Calculations on PuNTe [P4/nmm] (+1% biaxial strain in the (001) plane) with HSE06 yield a computed electronic band gap of 0.00 eV. With PBEsol, we obtain for NiSi2V2 [P4/mbm, #127] a 589 nm reflectivity of 50.87 %, a n(589 nm) of 3.170, a n(193 nm) of 2.393 and a k (193 nm) of 2.070. Calculations on Ge2Ni3Pt [P4mm, #99] with HSE06 yield a computed electronic band gap of 0.00 eV. With HSE06, we obtain for Al4As3GaP2 [R3m, #160] (shear strain of +3.6% between the [11-20] and [0001] directions) a computed electronic band gap of 1.85 eV.